Simulation summary

| Compound | Case | Method | Remark | Result |
|---|---|---|---|---|
| reaction Rh(EtCp)(cod)* → Rh(cyclo[C(CHCH3)CHCHCHCH])(cod)* + H* on Rh(111) precovered with 10.2 H per nm² | 1.57 nm² cell, cod: 1,5-cyclooctadiene | harmonic transition-state theory on optB88-vdW//rev-vdW-DF2 | the same calculation in rev-vdW-DF2 missed its lab check on clean surfaces' barriers; may be too fast, as any rise to the separated fragments isn't counted | log10 of the forward rate constant in s⁻¹ (200 °C) 8.1; log10 of the forward rate constant in s⁻¹ (300 °C) 8.9; log10 of the forward rate constant in s⁻¹ (400 °C) 9.5 |
| conversion of adsorbed Al(CH3)3 and adsorbed RuCl2(CO)3 into adsorbed Al(CH3)3Cl and adsorbed RuCl(CO)3 on Al/Ru-terminated RuAl(110) | - | harmonic transition-state theory on optB88-vdW//rev-vdW-DF2 | the same calculation in rev-vdW-DF2 missed its lab check on barriers; only an estimate, as no saddle converged | log10 of the forward rate constant in s⁻¹ (200 °C, per site at unit coverages) -26.1; log10 of the forward rate constant in s⁻¹ (300 °C, per site at unit coverages) -19.1; log10 of the forward rate constant in s⁻¹ (400 °C, per site at unit coverages) -14.2; log10 of the backward rate constant in s⁻¹ (300 °C, per site at unit coverages) -19.3 |
| H loss from cyclo[CH2CH2CH2CH2CH2CH2CH2CH]* to the surface, giving cyclo[CH2CH2CH2CH2CH2CH2CHCH]* + H*, on Pt(111) | - | harmonic transition-state theory on r²SCAN+rVV10//rev-vdW-DF2 | the same calculation in rev-vdW-DF2 missed its lab check on barriers | log10 of the forward rate constant in s⁻¹ (200 °C) 8.5; log10 of the forward rate constant in s⁻¹ (300 °C) 9.4; log10 of the forward rate constant in s⁻¹ (400 °C) 10.0; log10 of the backward rate constant in s⁻¹ (300 °C, per site at unit coverages) 3.6 |
| bond-breaking step H2O* → OH* + hydrogen adatom on ruthenium (0001) with a preadsorbed CO density of 9.8 nm⁻² | 1.02 nm² cell | harmonic transition-state theory on rev-vdW-DF2 | this method missed its lab check on clean surfaces' barriers | log10 of the forward rate constant in s⁻¹ (200 °C) 0.8; log10 of the forward rate constant in s⁻¹ (300 °C) 3.0; log10 of the forward rate constant in s⁻¹ (400 °C) 4.6; log10 of the backward rate constant in s⁻¹ (300 °C, per site at unit coverages) 2.1 |
| SiH(CH3)3(ads) → Si(CH3)3(ads) + H(ads) on Ir(111) with 1.9 nm⁻² of preadsorbed hexafluoroacetylacetonate | 1.61 nm² cell, hfac: hexafluoroacetylacetonate | harmonic transition-state theory on RPBE//rev-vdW-DF2 | may be too fast, as any rise to the separated fragments isn't counted; the reactant is unbound in this method, so this means little | log10 of the forward rate constant in s⁻¹ (200 °C) 10.9; log10 of the forward rate constant in s⁻¹ (300 °C) 11.1; log10 of the forward rate constant in s⁻¹ (400 °C) 11.3 |
| CH3CH(CH3)OH* dissociation into CH3CH(CH2)OH* + H* on the Mo(110) surface at an acac coverage of 2.3 nm⁻² | 1.75 nm² cell, acac: acetylacetonate | harmonic transition-state theory on r²SCAN+rVV10//rev-vdW-DF2 | the same calculation in rev-vdW-DF2 missed its lab check on clean surfaces' barriers; the layer has a lower arrangement that the search missed; may be too fast, as any rise to the separated fragments isn't counted | log10 of the forward rate constant in s⁻¹ (200 °C) 6.0; log10 of the forward rate constant in s⁻¹ (300 °C) 7.2; log10 of the forward rate constant in s⁻¹ (400 °C) 8.0 |
| reaction Cu(CH3)* → Cu* + CH3* on Al/Cu-terminated η2-CuAl(001) (axes b < c < a) | - | harmonic transition-state theory on rev-vdW-DF2 | this method missed its lab check on barriers | log10 of the forward rate constant in s⁻¹ (200 °C) 6.4; log10 of the forward rate constant in s⁻¹ (300 °C) 7.6; log10 of the forward rate constant in s⁻¹ (400 °C) 8.4; log10 of the backward rate constant in s⁻¹ (300 °C, per site at unit coverages) 7.9 |
| the reaction CH2CH* → CH2* + CH* on Hf/N-terminated HfN(100) | - | harmonic transition-state theory on optB88-vdW//rev-vdW-DF2 | the same calculation in rev-vdW-DF2 missed its lab check on barriers | log10 of the forward rate constant in s⁻¹ (200 °C) -7.0; log10 of the forward rate constant in s⁻¹ (300 °C) -3.5; log10 of the forward rate constant in s⁻¹ (400 °C) -1.1; log10 of the backward rate constant in s⁻¹ (300 °C, per site at unit coverages) 6.4 |
| chlorine loss from adsorbed SiBrCl (SiBrCl* → SiBr* + Cl*) on the Mo/Si-terminated (110) slab of tetragonal MoSi2 | - | harmonic transition-state theory on optB88-vdW//rev-vdW-DF2 | the same calculation in rev-vdW-DF2 missed its lab check on barriers; the saddle is mainly another motion than the bond's breaking | log10 of the forward rate constant in s⁻¹ (200 °C) 10.4; log10 of the forward rate constant in s⁻¹ (300 °C) 10.8; log10 of the forward rate constant in s⁻¹ (400 °C) 11.0; log10 of the backward rate constant in s⁻¹ (300 °C, per site at unit coverages) 7.5 |
| elementary step AlI3* → AlI2* + I* on IrAl(110) (Al/Ir termination, Ir precoverage 15.6 nm⁻²) | 1.02 nm² cell | harmonic transition-state theory on RPBE//rev-vdW-DF2 | a bond is so stretched that an adsorbate may be little more than its pieces; an adsorbed state may be short-lived; it may split as it lands; may be too fast, as any rise to the separated fragments isn't counted | log10 of the forward rate constant in s⁻¹ (200 °C) 9.6; log10 of the forward rate constant in s⁻¹ (300 °C) 10.1; log10 of the forward rate constant in s⁻¹ (400 °C) 10.4 |
| reaction Co(iPr-amd)2* → Co(CH3CH(CH3)NC(CH3)NC(CH3)CH3)(iPr-amd)* + H* on Co/Si-terminated CoSi(100) precovered with 14.1 Si per nm² | 1.56 nm² cell, iPr-amd: N,N'-diisopropylacetamidinate | harmonic transition-state theory on r²SCAN+rVV10//rev-vdW-DF2 | the same calculation in rev-vdW-DF2 missed its lab check on clean surfaces' barriers; the surface itself rearranges; DFT didn't follow the whole path; the slab's lower magnetic state isn't used; may be too fast, as any rise to the separated fragments isn't counted; may be bound too weakly, as this method favours another spin | log10 of the forward rate constant in s⁻¹ (200 °C) -3.0; log10 of the forward rate constant in s⁻¹ (300 °C) -0.6; log10 of the forward rate constant in s⁻¹ (400 °C) 1.2; log10 of the reaction probability per collision from the gas (300 °C) -6.7 |
| elementary step Al(CH3)F* + * → AlF* + CH3* on Al-terminated Ni2Al3(10-11) | - | harmonic transition-state theory on optB88-vdW//rev-vdW-DF2 | the same calculation in rev-vdW-DF2 missed its lab check on barriers; the barrier may be too low, as DFT didn't follow the whole path | log10 of the forward rate constant in s⁻¹ (200 °C) 7.8; log10 of the forward rate constant in s⁻¹ (300 °C) 8.7; log10 of the forward rate constant in s⁻¹ (400 °C) 9.3; log10 of the backward rate constant in s⁻¹ (300 °C, per site at unit coverages) 5.8 |
| reaction CoCp(CO)2* → Co(CO)2* + (Cp)* on Si-terminated CoSi2(111) precovered with 5.4 CH3 per nm² | 1.49 nm² cell | harmonic transition-state theory on RPBE//rev-vdW-DF2 | the surface itself rearranges; may be too fast, as any rise to the separated fragments isn't counted; DFT didn't follow the whole path; the reactant is unbound in this method, so this means little | log10 of the forward rate constant in s⁻¹ (200 °C) 12.6; log10 of the forward rate constant in s⁻¹ (300 °C) 12.9; log10 of the forward rate constant in s⁻¹ (400 °C) 13.1 |
| reaction Cu(iPr-amd)* → Cu* + iPr-amd* on Al/Cu-terminated θ-CuAl2(101) | iPr-amd: N,N'-diisopropylacetamidinate | harmonic transition-state theory on optB88-vdW//rev-vdW-DF2 | the same calculation in rev-vdW-DF2 missed its lab check on barriers; the saddle has no imaginary mode on a rigid slab | log10 of the forward rate constant in s⁻¹ (200 °C) 8.5; log10 of the forward rate constant in s⁻¹ (300 °C) 9.2; log10 of the forward rate constant in s⁻¹ (400 °C) 9.7; log10 of the backward rate constant in s⁻¹ (300 °C, per site at unit coverages) 7.7; log10 of the reaction probability per collision from the gas (300 °C) 0.0 |
| the reaction Si3H8* → SiH3SiH2* + SiH3* on Si-terminated Mo3Si(110) precovered with 5.9 I per nm² | 1.35 nm² cell | harmonic transition-state theory on rev-vdW-DF2 | this method missed its lab check on clean surfaces' barriers; it may split as it lands; the layer rearranges into a higher form than its reference, and a lower one may exist; no saddle, and the path may rise further | log10 of the forward rate constant in s⁻¹ (200 °C) -6.8; log10 of the forward rate constant in s⁻¹ (300 °C) -4.0; log10 of the forward rate constant in s⁻¹ (400 °C) -2.0 |
| splitting of chemisorbed HCO into adsorbed CO and a hydrogen adatom on Al-terminated NiAl(100) | - | harmonic transition-state theory on rev-vdW-DF2 | this method missed its lab check on barriers | log10 of the forward rate constant in s⁻¹ (200 °C) -4.8; log10 of the forward rate constant in s⁻¹ (300 °C) -1.6; log10 of the forward rate constant in s⁻¹ (400 °C) 0.7; log10 of the backward rate constant in s⁻¹ (300 °C, per site at unit coverages) 1.9 |
| reaction Ni(tmeda)Cl2* + Si* → Ni(tmeda)Cl* + SiCl* on Ni/Si-terminated NiSi(010) (axes b < a < c) | tmeda: tetramethylethylenediamine | harmonic transition-state theory on optB88-vdW//rev-vdW-DF2 | the same calculation in rev-vdW-DF2 missed its lab check on barriers; a lower minimum lies just before the saddle; only an estimate, as no saddle converged; further bonds break past the saddle | log10 of the forward rate constant in s⁻¹ (200 °C, per site at unit coverages) 11.8; log10 of the forward rate constant in s⁻¹ (300 °C, per site at unit coverages) 12.0; log10 of the forward rate constant in s⁻¹ (400 °C, per site at unit coverages) 12.1 |